Simulation summary

1. 4H-SiC, beryllium incorporated on the silicon sublattice next to an interstitial oxygen atom, 4H polytype, charge -1, Cs symmetry, local vibrational mode: the highest of 4, mainly a stretch of C-O: HSE06 at r²SCAN's lattice wave number within the harmonic approximation 1326 cm⁻¹
2. otherwise H-covered Si(001)-2×1, band of the symmetric Ge-H stretch of GeH3 bonded to Ge (one mode per cell) at the reacting site after the step Ge2H6(g) → Ge2H5* + H* (at the two atoms of one dimer (bare Si and bare Ge)), 2.4 nm² cell: PBEsol (remark: the product may have lower forms) wave number (harmonic) 2046 cm⁻¹
3. β-phase Si3N4 (0001) surface with areal densities of 6.0 NH2/nm² and 6.0 NH/nm², band of the less bonded N-H stretch of hydrogen-bonded NH2 bonded to Hf and Si (one mode per cell) at the reacting site before the step N-HfCl3* + N2H4 → N-HfCl2(NHNH2)* + HCl (earlier: HfCl4 binds at N-H and loses Cl as HCl), 1.5 nm² surface cell: r²SCAN+rVV10 (remark: such values missed their lab check in r2SCAN+rVV10) wave number (harmonic) 3474 cm⁻¹, harmonic wavenumber with deuterium substituted for hydrogen 2543 cm⁻¹
4. InGaZnO4 (amorphous, surface OH: 6.9 nm⁻²), band of the O-H stretch of hydrogen-bonded OH bonded to Ga and In (the lower in wavenumber of 2 such; one mode per cell) at the reacting site after the step O-H* + O-WF5* → (O)2WF4* + HF (earlier: WF6 binds at O-H and loses F as HF), 1.2 nm² surface cell: r²SCAN+rVV10 (remark: such values missed their lab check in r2SCAN+rVV10; one small patch, and a learned potential made the glass; the product may have lower forms) wave number (harmonic) 3180 cm⁻¹, harmonic wavenumber with deuterium substituted for hydrogen 2323 cm⁻¹
5. α-cristobalite SiO2(101) surface with 4.9 single silanol groups per nm², band of the O-H stretch of weakly hydrogen-bonded OH bonded to Si (the higher in wavenumber of 2 such; 2 modes per cell) at the reacting site before the step O-SiMe3* + SiCl4 → O-SiCl3* + SiMe3Cl (earlier: SiMe3(NMe2) binds at O-H and loses NMe2 as HNMe2), 1.6 nm² surface cell: rev-vdW-DF2 (remark: such values missed their lab check in r2SCAN+rVV10) harmonic freq. (intensity-weighted avg.) 3608 cm⁻¹
6. wurtzite AlN, hafnium incorporated on the aluminum sublattice next to an interstitial hydrogen atom, charge 0, Cs symmetry, local vibrational mode: the 2nd highest of 3: PBEsol at r²SCAN's lattice wave number within the harmonic approximation 1442 cm⁻¹
7. bare Al(111), band of the antisymmetric Ru-Al stretch of Al bonded to eight Al and Ru (mixed with the motion of the slab's own bonds; one mode per cell) at the reacting site after the step RuCp2 → Ru(C5H5)* + C5H5*, 1.1 nm² cell: r²SCAN+rVV10 (remark: such values missed their lab check in r2SCAN+rVV10; the product may have lower forms; less sure, as it couples to atoms that were held) wave number (harmonic) 399 cm⁻¹, harmonic wavenumber with deuterium substituted for hydrogen 399 cm⁻¹
8. 2H-MoS2 (space group #194), nitrogen incorporated on the sulfur sublattice next to rhenium incorporated on the molybdenum sublattice, 2H polytype, at the measured lattice, charge 0, Cs symmetry, local vibrational mode: the 3rd highest of 4: PBEsol wave number within the harmonic approximation 541 cm⁻¹
9. hydroxylated monoclinic HfO2(001), with 7.6 bridging OH per nm², band of the antisymmetric Hf-O stretch of OH bonded to two Hf (mixed with the symmetric Hf-O stretch of OH bonded to two Hf; 2 modes per cell) at the reacting site before the step O-H* + HfCl4 → O-HfCl3* + HCl, 1.1 nm² cell: rev-vdW-DF2 (remark: such values missed their lab check in r2SCAN+rVV10; less sure, as it couples to atoms that were held) harmonic freq. (intensity-weighted avg.) 509 cm⁻¹
10. 2H-WSe2, chlorine incorporated on the selenium sublattice next to phosphorus incorporated on the selenium sublattice, 2H polytype, at the measured lattice, charge 0, C3v symmetry, local vibrational mode: the 2nd highest of 2, 2-fold degenerate: r2SCAN wave number within the harmonic approximation 346 cm⁻¹, harmonic frequency from the reduced set of displacements used to compare functionals 348 cm⁻¹
11. cubic (zinc-blende) ZnS(110) with H2S adsorbed two-thirds molecularly and one-third dissociatively as SH and H, at one molecule per surface Zn site, band of the S-H stretch of SH bonded to Zn (one mode per cell) at the reacting site before the step S-H* + HfCl4 → S-HfCl3* + HCl, 1.2 nm² surface cell: r²SCAN+rVV10 wave number (harmonic) 2642 cm⁻¹, anharmonic vibrational frequency in the Morse approximation 2536 cm⁻¹, harmonic wavenumber with deuterium substituted for hydrogen 1896 cm⁻¹
12. monoclinic Ga2O3, beryllium incorporated on the gallium sublattice next to an oxygen vacancy, charge -1, at a 6-fold site of Ga and a 3-fold site of O, C1 but nearly Cs symmetry, local vibrational mode: the 2nd highest of 2: RPBE at r²SCAN's lattice (remark: its lab check passed, but had no case like this) wave number within the harmonic approximation 859 cm⁻¹
13. (2×2)-O/Ru(0001), 0.25 ML in hcp hollow sites, band of the symmetric Ru-O stretch of O bonded to three Ru and Ti (the lower in wavenumber of 2 such; one mode per cell) at the reacting site after the step TiCl4 → TiCl3* + Cl*, 1.0 nm² surface cell: PBEsol (remark: such values missed their lab check in r2SCAN+rVV10; the product may have lower forms) wave number (harmonic) 355 cm⁻¹
14. bare Ta(110), band of the skeletal bend at CH bonded to two C and Ru (mixed with the skeletal bend at Ru bonded to five C and four Ta; bend of CH bonded to two C and Ru; the higher in wavenumber of 2 such; 2 modes per cell) at the reacting site after the step RuCp2 → Ru(C5H5)* + C5H5*, 1.2 nm² cell: rev-vdW-DF2 (remark: such values missed their lab check in r2SCAN+rVV10; the product may have lower forms) harmonic freq. (intensity-weighted avg.) 808 cm⁻¹
15. diamond-cubic Ge (space group #227), aluminum at a substitutional site next to an interstitial oxygen atom, at the measured lattice, charge -1, Cs symmetry, local vibrational mode: the highest of 4, shared by the defect's Al and O: RPBE harmonic vibrational frequency (64-site supercell, single k-point) 879 cm⁻¹
16. hydroxylated α-Al2O3(0001) slab bearing 15.3 bridging OH per square nanometer of surface, gain peak (mostly the O-H stretch of hydrogen-bonded OH bonded to two Al; the higher in wavenumber of 2 such) in the infrared difference spectrum (after less before, reacting groups only, field normal to the surface, 20 cm-1 line width) of the step O-SiMe3* + ZnEt2 → O-ZnEt* + SiMe3Et (earlier: SiMe3(NMe2) binds at O-H and loses NMe2 as HNMe2), 1.4 nm² surface cell: r²SCAN+rVV10 (remark: such values missed their lab check in r2SCAN+rVV10; the product may have lower forms) wave number (harmonic) 3751 cm⁻¹
17. hexagonal La2O3, aluminum incorporated on the lanthanum sublattice next to nitrogen incorporated on the oxygen sublattice, charge -1, at a 4-fold site of O, C1 but nearly Cs symmetry, local vibrational mode: the highest of 4, shared by the defect's Al and N: HSE06 at r²SCAN's lattice (remark: its lab check passed, but had no case like this) wave number within the harmonic approximation 702 cm⁻¹
18. cubic GaAs, sulfur incorporated on the arsenic sublattice next to an interstitial hydrogen atom, charge 0, C3v symmetry, local vibrational mode: the 2nd highest of 4, a bend or wag of H across its bond to Ga, 2-fold degenerate: r2SCAN wave number within the harmonic approximation 754 cm⁻¹, harmonic vibrational frequency (64-site supercell, single k-point) 783 cm⁻¹, harmonic frequency with the defect's H replaced by D 536 cm⁻¹
19. bare Ir(111), band of the Ir-C stretch of CH3 bonded to Ir (one mode per cell) at the reacting site before the step Me* → CH2* + H* (earlier: Me is adsorbed alone), 1.0 nm² cell: PBEsol (remark: such values missed their lab check in r2SCAN+rVV10) wave number (harmonic) 510 cm⁻¹
20. zinc-blende SiGe (space group F-43m), B on Ge's site next to interstitial O, an ordered alloy, charge -1, Cs symmetry, local vibrational mode: the 11th highest of 11, in a phonon gap: r2SCAN (remark: its lab check passed, but had no case like this) wave number within the harmonic approximation 281 cm⁻¹, harmonic vibrational frequency with ¹⁸O substituted for ¹⁶O at the defect O atom 279 cm⁻¹, harmonic vibrational frequency with the defect's ¹¹B replaced by ¹⁰B 283 cm⁻¹, harmonic wavenumber for ²⁸Si → ³⁰Si substitution at a site 1.59 Å from the O atom of the defect 279 cm⁻¹
21. wurtzite GaN (space group #186), sulfur incorporated on the nitrogen sublattice next to scandium incorporated on the gallium sublattice, charge +1, C3v symmetry, local vibrational mode: the 2nd highest of 2, mainly a stretch of Sc-S, in a phonon gap: r2SCAN (remark: its lab check passed, but had no case like this) wave number within the harmonic approximation 391 cm⁻¹, harmonic frequency with ³⁴S substituted for the defect's ³²S 383 cm⁻¹
22. clean Mo(110), band of the antisymmetric deformation of CH3 bonded to O (2 modes per cell) at the reacting site before the step OMe* → O* + CH3* (earlier: OMe is adsorbed alone), 1.1 nm² surface cell: r²SCAN+rVV10 (remark: such values missed their lab check in r2SCAN+rVV10) harmonic freq. (intensity-weighted avg.) 1466 cm⁻¹, harmonic wavenumber with deuterium substituted for hydrogen 1059 cm⁻¹
23. cubic BAs, interstitial hydrogen atom, charge 0, C3v symmetry, local vibrational mode: the highest of 4, mainly a stretch of B-H: RPBE at r²SCAN's lattice (remark: rough, as the stretch pulls hard on its neighbours) harmonic vibrational frequency (64-site supercell, single k-point) 2384 cm⁻¹
24. hydroxylated m-ZrO2(001) with 7.5 bridging OH/nm², band of the bend of OH bonded to two Zr (the highest in wavenumber of 4 such; 4 modes per cell), 1.1 nm² surface cell: r²SCAN+rVV10 (remark: such values missed their lab check in r2SCAN+rVV10) harmonic freq. (intensity-weighted avg.) 1036 cm⁻¹, harmonic wavenumber with deuterium substituted for hydrogen 750 cm⁻¹